Task: estimate the B2GP-PLYP-D3(BJ)//ωB97X-D3(BJ) result for gaseous Rh(NH3) (name: amminerhodium) (remark: not checked against measurements).
Answer: adiabatic electron affinity (AEA) with the anion as a loose complex of fragments 0.31 eV and VDE of the anion (dissociated into weakly bound fragments) 1.15 eV

Task: estimate the B3LYP-D4/C-PCM result for the first transition state in the aqueous cleavage of the Si-O bond of Si(OH)F2-OSiH3 (a cluster model of SiO2) by acid hydrolysis with H3O⁺ (6 further explicit waters, etchant at 1 mol/L, associative path; at this point: Si-O forms).
Answer: Si–O_LG distance (LG: leaving group) 1.624 angstrom, modulus of the imaginary frequency ω$_{i}$ 146 cm^-1, interatomic distance r(Si-O) for the developing bond 2.307 angstrom and angle between the forming bond and the leaving-group bond 82 °

Task: estimate the optB88-vdW//rev-vdW-DF2 result for the reaction Mo((CH3)3CN)2(N(CH3)2)2(g) + 2 SiCl4(g) + 2 H2(g) → MoSi2(s) + 2 CH3C(CH2)CH3(g) + 2 CH3NCH2(g) + N2(g) + 8 HCl(g) (remark: this method missed its lab check, putting depositions too far uphill).
Answer: reaction energy from total electronic energies 9.20 eV, Gibbs free energy change at 200 °C for gaseous reactants and products each at 1 bar 2.66 eV, Gibbs free energy change at 300 °C for gaseous reactants and products each at 1 bar 1.45 eV and Gibbs free energy change at 400 °C for gaseous reactants and products each at 1 bar 0.25 eV

Q: What does HSE06 give for Ag on Si's site in 4H-SiC in P63mc (4H polytype, charge -1, spin 1, on the hexagonal site of Si, about C3v symmetry, nucleus: C with 3 Si at 1.83 to 1.84 Å and 1 Ag at 2.14 Å, with the most spin, mean of 3 alike)?
A: The ¹³C hyperfine tensor eigenvalue with the smallest absolute value is 4.49 MHz, the A(¹³C) principal value (second largest in magnitude) is 7.10 MHz, the principal ¹³C hyperfine coupling constant of largest magnitude is 57.6 MHz and the core-polarization contribution to the ¹³C isotropic hyperfine coupling constant is -21.3 MHz.

Q: What does r²SCAN give for a Ga atom (bonded to 4 O; 2.97 Å from the defect) at an O vacancy holding one H (charge +1; as H on metal; the missing O was bonded to 4 Ga; nearest metals Ga at 1.9 Å, Ga at 2.2 Å, Ga at 2.3 Å, Ga at 2.5 Å and Ga at 3.3 Å) in amorphous In-Ga oxide (In:Ga = 1:5) (remark: not checked against measurements; a learned potential made the glass; without the cell's charged background, about 0.2 eV higher per unit of positive charge; with the core hole its sign may differ)?
A: The initial-state Ga 1s core-level binding energy shift relative to the Ga average in the defect-free film is 0.49 eV and the Ga 1s BE shift (initial state only, same atom, defective minus pristine) is 0.06 eV.

Task: estimate the PBEsol on HSE06 geometries result for F on O's site next to N on O's site in monoclinic ZrO2 in P21/c (charge -1, spin 1/2, on the O site with 4 Zr at a mean 2.21 Å and the O site with 3 Zr at a mean 2.09 Å, about C1 symmetry, nucleus: F with 3 Zr at 2.18 to 2.31 Å, part of the defect, 2.18 Å from the atom with the most spin).
Answer: N↑ − N↓ in the atom's Voronoi cell 0.009 electrons

Q: What does rev-vdW-DF2 give for an adlayer of RhCp on Rh(100) (1.16 nm² cell)?
A: The Φ(θ = 0.9 nm⁻²) is 4.57 eV, the mean atoms-in-molecules (Bader) net charge per adsorbate at 0.9 per square nanometre is -0.19 e, the Φ(θ = 1.7 nm⁻²) is 4.21 eV, the mean atoms-in-molecules (Bader) net charge per adsorbate at 1.7 per square nanometre is 0.14 e, the Φ(θ = 2.6 nm⁻²) is 3.78 eV and the mean atoms-in-molecules (Bader) net charge per adsorbate at 2.6 per square nanometre is 0.00 e.

Q: What does r²SCAN+rVV10 give for the band of the C-C stretch of CH bonded to two C (mixed with the Si-C stretch of C bonded to two C and Si; bend of CH bonded to two C; the 3rd highest in wavenumber of 3 such; one mode per cell) at the reacting site after the step N-H* + SiPh(OMe)3 → N-SiPh(OMe)2* + MeOH on NH$_{2}$/NH-terminated β-Si$_{3}$N$_{4}$(0001) (6.0 NH$_{2}$ nm⁻², 6.0 NH nm⁻²) (simulation cell of 1.5 nm²) (remark: such values missed their lab check in r2SCAN+rVV10; the product may have lower forms)?
A: The harmonic frequency is 1139 cm^-1.